cubic Dy$_2$O$_3$, magnesium at an interstitial site, Δμ$_i$ = 0 for all elements, relative to the elemental phases
functional: r2SCAN with HSE06 band edges
remark: a lower state may be missing; the guest's 4f shell is frozen; not checked against measurements
defect formation enthalpy with the Fermi energy at midgap: -0.19 eV
most stable charge state with the Fermi level at midgap: 2 e

ScAl$_7$N$_8$ (Cm, no. 8), antimony substitutional on scandium, atomically ordered alloy, growth limit most favourable to defect formation, antimony and scandium chemical potentials of 0 and -3.33 eV, respectively, measured from the elements
functional: r2SCAN with HSE06 band edges
remark: the host itself is unstable; the chemical potentials are unsure; not checked against measurements
defect formation enthalpy with the Fermi energy at midgap: 2.26 eV

HfZrO$_4$ (P$\bar{1}$, no. 2), bismuth substitutional on hafnium, ordered compound, μ$_i$ set to the pure elements
functional: hybrid DFT (HSE06)
remark: a hybrid suits this metal reservoir poorly; not checked against measurements
defect formation enthalpy with the Fermi energy at midgap: 8.47 eV
most stable charge state with the Fermi level at midgap: -1 e
E$_f$(q = +1, E$_F$ = E$_{VBM}$): 7.17 eV
E$_f$(q = -1, E$_F$ = E$_{VBM}$): 11.19 eV

monoclinic ZrO2 (P21/c), interstitial Ru, with the pure elements as reservoirs
functional: hybrid DFT (HSE06)
remark: a lower state may be missing; a hybrid suits this metal reservoir poorly; not checked against measurements
defect formation enthalpy with the Fermi energy at midgap: 2.85 eV
most stable charge state with the Fermi level at midgap: 2 e
E$_f$(q = +4, E$_F$ = E$_{VBM}$): -5.41 eV
E$_f$(q = +3, E$_F$ = E$_{VBM}$): -4.23 eV
E$_f$(q = +2, E$_F$ = E$_{VBM}$): -2.41 eV
E$_f$(q = +1, E$_F$ = E$_{VBM}$): 0.52 eV

wurtzite CdSe (P63mc), interstitial Co, with the pure elements as reservoirs
functional: rev-vdW-DF2 with HSE06 band edges
remark: a lower state may be missing; not checked against measurements
defect formation enthalpy with the Fermi energy at midgap: 1.91 eV
most stable charge state with the Fermi level at midgap: 1 e

α-As$_2$Se$_3$, tungsten at an interstitial site, Δμ$_i$ = 0 for all elements, relative to the elemental phases
functional: hybrid DFT (HSE06)
remark: a lower state may be missing; a hybrid suits this metal reservoir poorly; not checked against measurements
defect formation enthalpy with the Fermi energy at midgap: 1.98 eV
most stable charge state with the Fermi level at midgap: 0.00 e
E$_f$(q = +3, E$_F$ = E$_{VBM}$): 0.05 eV
E$_f$(q = +1, E$_F$ = E$_{VBM}$): 1.02 eV
E$_f$(q = 0, E$_F$ = E$_{VBM}$): 1.98 eV
E$_f$(q = -2, E$_F$ = E$_{VBM}$): 5.09 eV

cubic In$_2$O$_3$, fluorine at an interstitial site, Δμ$_i$ = 0 for all elements, relative to the elemental phases
functional: r2SCAN with HSE06 band edges
remark: a lower state may be missing; not checked against measurements
defect formation enthalpy with the Fermi energy at midgap: -0.64 eV
most stable charge state with the Fermi level at midgap: -1 e

alpha-SnO (P4/nmm, no. 129), molybdenum substitutional on tin, Δμ$_i$ = 0 for all elements, relative to the elemental phases
functional: r2SCAN+rVV10 with HSE06 band edges
remark: an unsure finite-size correction; not checked against measurements
defect formation enthalpy with the Fermi energy at midgap: 1.97 eV
most stable charge state with the Fermi level at midgap: 1 e

sinoite (Si$_2$ON$_2$), chlorine at an interstitial site, Δμ$_i$ = 0 for all elements, relative to the elemental phases
functional: rev-vdW-DF2 with HSE06 band edges
remark: a lower state may be missing; not checked against measurements
defect formation enthalpy with the Fermi energy at midgap: 1.11 eV
most stable charge state with the Fermi level at midgap: -1 e

alpha-Si3N4 (P31c), Al on Si's site, on the 6c site with 4 N neighbours at a mean 1.73 Å, with the pure elements as reservoirs
functional: r2SCAN with HSE06 band edges
remark: not checked against measurements
defect formation enthalpy with the Fermi energy at midgap: -0.57 eV
most stable charge state with the Fermi level at midgap: -1 e

wurtzite AlN (P6$_3$mc, no. 186), titanium substitutional on aluminum, Δμ$_i$ = 0 for all elements, relative to the elemental phases
functional: r2SCAN with HSE06 band edges
remark: not checked against measurements
defect formation enthalpy with the Fermi energy at midgap: 0.43 eV
most stable charge state with the Fermi level at midgap: 1 e

rutile GeO2 (P42/mnm), interstitial Cl, with the pure elements as reservoirs
functional: rev-vdW-DF2 with HSE06 band edges
remark: a lower state may be missing; not checked against measurements
defect formation enthalpy with the Fermi energy at midgap: 7.74 eV
most stable charge state with the Fermi level at midgap: 1 e